Calculated properties

HSE06 on r2SCAN+rVV10 geometries run on vacuum-separated Hf₀.₅Zr₀.₅O₂ (011) slab containing 8 cation layers and constructed from the monoclinic structure (space group P21/c), alternating planes of hafnium and zirconium, lateral lattice allowed to relax, areas as originally cut, pristine surfaces (remark: not checked against measurements; the k-mesh can miss a band edge) finished: χ (bulk CBM, two-surface average) = 1.73 eV
RPBE run on HBr/cubic TaN(100) adsorption system (bare surface, distorted), coverage 0.65 per nm², reacted: split into Br (on Ta) and H (on Ta), 1 Br-H bond opened (remark: the same calculation in r2SCAN+rVV10 missed its lab check; the thin slab distorts; the surface is metastable, as it has a lower form) finished: E_ads for reactive adsorption from the gas phase (negative if exothermic) = -2.19 eV
transition-state theory on r2SCAN+rVV10 run on disordered RuO2 layer on Ru(0001), with 3.8 OH per nm² (a model of ruthenium's native oxide), reaction Ru(tmm)(CO)3 → Ru(tmm)(CO)2* + CO (Ru(tmm)(CO)3 = tricarbonyl(trimethylenemethane)ruthenium), 1.57 nm² cell, gas at 10 Pa (remark: this method missed its lab check on sticking probabilities; includes a change of the surface's moments; one patch of a glass that a learned potential made; other bonds change too; the adsorbed molecule has a nearly broken bond; the adsorbed product is no minimum; with estimated vibrations) finished: lg(r_net / s⁻¹) per site, competing pathways excluded, T = 150 °C = -5.3, lg(r_net / s⁻¹) per site, competing pathways excluded, T = 250 °C = -4.6, lg(r_net / s⁻¹) per site, competing pathways excluded, T = 350 °C = -4.0, lg(r_net / s⁻¹) per site, competing pathways excluded, T = 450 °C = -3.6
LDA run on Gd-doped tetragonal (P42/nmc) HfO₂ with Gd on 6.25% of cation sites and compensating vacancies on 1.56% of O sites, zero stress, one Hf₃₀Gd₂O₆₃ special quasirandom structure (SQS) (remark: the same calculation in r2SCAN+rVV10 missed its lab check) finished: E − E_Pca2_1 = 24.9 meV per formula unit
one-shot HSE06 on r2SCAN+rVV10 orbitals and geometries run on vacuum-separated ZrO₂ (110) slab containing 8 cation layers and constructed from the monoclinic structure (space group P21/c), both in-plane lattice parameters strained by +3%, bare faces (remark: not checked against measurements) finished: surface formation energy (mean of both faces, relative to the equally strained crystal) = 1.29 J m-2, energy difference ΔE relative to the undeformed monoclinic (P21/c) bulk crystal = 473.9 meV per cation, energy of the equally strained parent crystal relative to the unstrained bulk monoclinic (P21/c) phase = 61.3 meV per cation
r²SCAN run on amorphous ternary oxide containing indium and gallium in a mole ratio of 1 to 2, Ga atom (bonded to 4 O; to 5 O without the defect; 2.80 Å from the defect) at interstitial H (charge +1; as a hydroxyl; nearest metals Ga at 2.4 Å, In at 2.5 Å, Ga at 2.6 Å, In at 2.7 Å and Ga at 2.8 Å) (remark: such values missed their lab check; a learned potential made the glass; the sign means little, as η is near 1) finished: nuclear quadrupole coupling constant C_Q of ⁷¹Ga = -19.8 MHz, asymmetry η_Q of the quadrupole coupling tensor = 0.91
transition-state theory on optB88-vdW//r2SCAN+rVV10 run on a-HfO₂ with a surface OH coverage of 6.7 per nm², reaction O-H* + HfCp2Me2 → O-Hf(C5H5)Me2* + CpH (HfCp2Me2 = bis(cyclopentadienyl)dimethylhafnium) at a full inhibitor layer of trimethoxy(propyl)silane (bound by Si(nPr)(OMe)3 + H* → SiC5H13O2* + CH4O; 2.5 per nm²), less one molecule per cell,, in-plane cell area 1.19 nm², pressure of the gas 10 Pa (remark: not checked against measurements; from a constrained structure, not a true saddle; one patch of a glass that a learned potential made; with estimated vibrations) finished: lg(r_net / s⁻¹) per site, competing pathways excluded, T = 150 °C = -21.3, lg(r_net / s⁻¹) per site, competing pathways excluded, T = 250 °C = -17.4, lg(r_net / s⁻¹) per site, competing pathways excluded, T = 350 °C = -15.0
B2GP-PLYP-D3(BJ)//ωB97X-D3(BJ) run on OH⁻ formation from gaseous AsO₂(OH) by electron-induced ion-pair dissociation, leaving AsO₂⁺ (remark: not checked against measurements) finished: minimum energy thermochemically required for the reaction at 0 K = 12.13 eV
RPBE + transition-state theory with a kT/h prefactor run on a regular Zn-O bond near the interface of amorphous HfO2 on amorphous InGaZn4O7, 0.2 Å into the amorphous HfO2 from interface 1, total charge 0, reaction: Zn-O + H2 → Zn-H + H-O (remark: one path at one site in one model; an end point may not be fully relaxed; not checked against measurements) finished: log10 k_−1 (k_−1 in s⁻¹, reverse step, ZPE-corrected) at 125 °C = 1.4, log10 k_−1 (k_−1 in s⁻¹, reverse step, ZPE-corrected) at 400 °C = 6.3
DD-PBE0 on HSE06 geometries run on zinc-blende SiGe, N substitutional on Si, an ordered alloy, charge 0, spin 1/2, about Td symmetry, nucleus: Ge with 4 Si at 2.40 to 2.43 Å, 4.1 Å from the atom with the most spin, mean of 12 alike finished: atomic spin population (Voronoi partitioning) = 0.012 electrons
transition-state theory on optB88-vdW//r2SCAN+rVV10 run on a-MoO₃ surface (4.1 OH nm⁻²) representing the native oxide of molybdenum, reaction O-H* + Ru(C6H6)(chd) → O-Ru(C6H6)(chd·H)* (Ru(C6H6)(chd) = (benzene)(1,3-cyclohexadiene)ruthenium), in-plane cell area 1.46 nm², pressure of the gas 10 Pa (remark: r2SCAN+rVV10 missed its lab check on sticking probabilities; a lower path may exist; from a constrained structure, not a true saddle; its electronic state is in doubt; one patch of a glass that a learned potential made; with estimated vibrations) finished: Arrhenius activation energy E_a with the adsorbed state as initial state, T = 250 °C = 1.53 eV, log10 of the forward rate constant from the adsorbed state (s⁻¹) at 250 °C = -2.2, log10(k_−1/s⁻¹) for the reverse step at 250 °C = -1.1, log10 of the site-normalized forward reaction rate in s⁻¹ at 250 °C, treating the reaction as irreversible = -2.2
PBE0-D3(BJ)//ωB97X-D3(BJ) run on gas-phase ion-pair formation e⁻ + AlMe(SMe) → AlMe⁺ + SMe⁻ + e⁻ (remark: not checked against measurements) finished: minimum energy thermochemically required for the reaction at 0 K = 8.39 eV